Within r²SCAN, YCo4Ga [F-43m] is found to have a formation energy of -0.13 eV per atom.
Within r²SCAN, Zn$_3$HgSn$_8$ [Pm$\bar{3}$m, no. 221] is found to have a formation energy of 0.17 eV per atom.